Simulation summary

- Ga-Zn-O in the amorphous phase (Ga:Zn at. ratio 5:1), O atom (bonded to 3 Ga; 2.64 Å from the defect) at interstitial H (charge -1; as H on metal; nearest metals Ga at 1.6 Å, Ga at 2.1 Å, Ga at 2.5 Å, Ga at 3.0 Å and Ga at 3.7 Å): LAK on r²SCAN geometries (remark: such values missed their lab check; a learned potential made the glass; usually not the lowest form at this charge; includes a lasting rearrangement of the glass; the sign means little, as η is near 1) ¹⁷O quadrupole coupling constant (C_Q) -4.36 MHz
- In-Ga-O in the amorphous phase (In:Ga at. ratio 3:1), O atom (bonded to 4 In; 2.67 Å from the defect) (the higher in coupling of 2 such) at an O vacancy holding two H (charge 0; as two H on metals; the missing O was bonded to 3 In and 1 Ga; nearest metals In at 2.1 Å, Ga at 2.2 Å, In at 2.3 Å, In at 2.4 Å and In at 3.3 Å): HSE06 on r²SCAN geometries (remark: such values missed their lab check; a learned potential made the glass) ¹⁷O quadrupole coupling constant (C_Q) 2.72 MHz
- In-Zn-O in the amorphous phase (In:Zn at. ratio 1:3), O atom (bonded to 1 In and 3 Zn; 3.49 Å from the defect) at an O vacancy (charge 0; the missing O was bonded to 2 In and 1 Zn; nearest metals In at 2.0 Å, In at 2.1 Å, Zn at 2.6 Å, Zn at 2.8 Å and Zn at 3.4 Å): LAK on r²SCAN geometries (remark: such values missed their lab check; a learned potential made the glass; it may ionize in a larger cell; the sign means little, as η is near 1) ¹⁷O quadrupole coupling constant (C_Q) 2.12 MHz
- amorphous indium gallium zinc oxide with an atomic ratio of In:Ga:Zn = 2:3:1, O atom (bonded to 3 In, 1 Ga and 1 Zn; to 1 In, 1 Ga and 1 Zn without the defect; 2.62 Å from the defect) at an O vacancy with one H 4.2 Å away (charge -1; as H on metal; the missing O was bonded to 2 In and 2 Ga; the metals nearest to the vacant site are In at 1.6 Å, Zn at 1.8 Å, Ga at 1.9 Å, Ga at 3.1 Å and Ga at 3.6 Å): LAK on r²SCAN geometries (remark: such values missed their lab check; a learned potential made the glass; it may ionize in a larger cell; metals trap two of the electrons, and in HSE06 such forms are almost never as stable as charge +1) ¹⁷O quadrupole coupling constant (C_Q) 2.76 MHz
- amorphous indium gallium zinc oxide with an atomic ratio of In:Ga:Zn = 3:1:1, O atom (bonded to 3 In; 3.09 Å from the defect) at an O vacancy (charge +2; the missing O was bonded to 1 In and 2 Ga; nearest metals Ga at 2.1 Å, Ga at 2.2 Å, In at 2.8 Å, In at 3.4 Å and In at 3.5 Å): HSE06 on r²SCAN geometries (remark: such values missed their lab check; a learned potential made the glass) ¹⁷O quadrupole coupling constant (C_Q) 4.28 MHz
- In-Ga-O in the amorphous phase (In:Ga at. ratio 1:5), O atom (bonded to 2 In and 2 Ga; 3.28 Å from the defect) at an O vacancy (charge 0; the missing O was bonded to 3 Ga; nearest metals Ga at 1.4 Å, Ga at 1.8 Å, Ga at 2.2 Å, Ga at 3.4 Å and Ga at 3.4 Å): LAK on r²SCAN geometries (remark: such values missed their lab check; a learned potential made the glass) ¹⁷O quadrupole coupling constant (C_Q) -2.07 MHz
- amorphous Ga-Zn oxide (Ga:Zn = 1:1), O atom (bonded to 1 Ga and 3 Zn at 1.87 to 2.14 Å), defect-free, quenched sample 3: r²SCAN (remark: such values missed their lab check; a learned potential made the glass) ¹⁷O quadrupole coupling constant (C_Q) 2.93 MHz, EFG asymmetry parameter η 0.86
- amorphous In-Ga-Zn oxide (In:Ga:Zn = 1:4:1), O atom (bonded to 1 In, 2 Ga and 1 Zn; 3.16 Å from the defect) at an O vacancy holding one H (charge +1; as H on metal; the missing O was bonded to 1 In and 2 Ga; nearest metals Ga at 1.8 Å, Ga at 1.9 Å, In at 2.4 Å, Ga at 3.2 Å and Ga at 3.5 Å): r²SCAN (remark: such values missed their lab check; a learned potential made the glass) ¹⁷O quadrupole coupling constant (C_Q) -4.69 MHz, EFG asymmetry parameter η 0.27
- low-density a-InGaZnO4 model with ρ = 4.75 g·cm⁻³, O atom (bonded to 2 In and 1 Ga; 3.44 Å from the defect) at an O vacancy (charge +2; the missing O was bonded to 2 Ga and 2 Zn; nearest metals Ga at 1.7 Å, Zn at 2.1 Å, Ga at 2.5 Å, Zn at 2.7 Å and Ga at 3.1 Å): LAK on r²SCAN geometries (remark: such values missed their lab check; a learned potential made the glass; includes a lasting rearrangement of the glass) ¹⁷O quadrupole coupling constant (C_Q) -4.91 MHz
- amorphous In-Zn oxide (In:Zn = 5:1), O atom (bonded to 3 In; 3.18 Å from the defect) at interstitial H (charge +1; as a hydroxyl; nearest metals In at 2.5 Å, In at 2.6 Å, In at 2.7 Å, In at 2.8 Å and In at 3.2 Å): LAK on r²SCAN geometries (remark: such values missed their lab check; a learned potential made the glass) ¹⁷O quadrupole coupling constant (C_Q) 4.70 MHz
- amorphous indium gallium zinc oxide with an atomic ratio of In:Ga:Zn = 1:3:6, O atom (bonded to 1 In, 2 Ga and 1 Zn; 3.18 Å from the defect) at two interstitial H from a split H2 (charge 0; as one H on metal and a hydroxyl; the metals nearest to either H are Zn at 1.7 Å, Zn at 1.8 Å, Ga at 2.3 Å, Zn at 2.5 Å and In at 2.7 Å): r²SCAN (remark: such values missed their lab check; a learned potential made the glass) ¹⁷O quadrupole coupling constant (C_Q) -2.14 MHz, EFG asymmetry parameter η 0.36
- Ga-Zn-O in the amorphous phase (Ga:Zn at. ratio 1:2), O atom (bonded to 1 Ga and 3 Zn; 2.86 Å from the defect) at an O vacancy with one H 3.9 Å away (charge -1; as H on metal; the missing O was bonded to 1 Ga and 3 Zn; the metals nearest to the vacant site are Zn at 1.5 Å, Zn at 1.6 Å, Zn at 1.8 Å, Zn at 2.0 Å and Zn at 3.3 Å): r²SCAN (remark: such values missed their lab check; a learned potential made the glass; metals trap two of the electrons, and in HSE06 such forms are almost never as stable as charge +1) ¹⁷O quadrupole coupling constant (C_Q) 3.99 MHz, EFG asymmetry parameter η 0.73
- amorphous In-Zn oxide (In:Zn = 2:1), O atom (bonded to 2 In and 1 Zn at 1.88 to 2.09 Å), defect-free, quenched sample 8: HSE06 on r²SCAN geometries (remark: such values missed their lab check; a learned potential made the glass) ¹⁷O quadrupole coupling constant (C_Q) 4.37 MHz
- amorphous In-Ga-Zn oxide (In:Ga:Zn = 2:1:3), O atom (bonded to 2 In and 2 Zn; 3.61 Å from the defect) at interstitial H (charge +1; as a hydroxyl; nearest metals Ga at 2.2 Å, Zn at 2.4 Å, Zn at 2.6 Å, Ga at 2.9 Å and In at 2.9 Å): HSE06 on r²SCAN geometries (remark: such values missed their lab check; a learned potential made the glass) ¹⁷O quadrupole coupling constant (C_Q) 3.22 MHz
- In-Ga-O in the amorphous phase (In:Ga at. ratio 1:2), O atom (bonded to 3 Ga; 2.77 Å from the defect) at interstitial H (charge -1; as H on metal; nearest metals Ga at 1.6 Å, In at 2.5 Å, Ga at 2.7 Å, Ga at 2.8 Å and In at 3.5 Å): r²SCAN (remark: such values missed their lab check; a learned potential made the glass; usually not the lowest form at this charge; includes a lasting rearrangement of the glass) ¹⁷O quadrupole coupling constant (C_Q) 5.09 MHz, EFG asymmetry parameter η 0.53
- amorphous In-Ga-Zn oxide (In:Ga:Zn = 1:2:1), O atom (bonded to 1 In and 2 Ga; to 1 In, 2 Ga and 1 Zn without the defect; 2.64 Å from the defect) at an O vacancy (charge +2; the missing O was bonded to 2 In, 1 Ga and 1 Zn; nearest metals In at 2.3 Å, In at 2.5 Å, Ga at 2.5 Å, Zn at 2.5 Å and In at 3.3 Å): LAK on r²SCAN geometries (remark: such values missed their lab check; a learned potential made the glass) ¹⁷O quadrupole coupling constant (C_Q) 3.97 MHz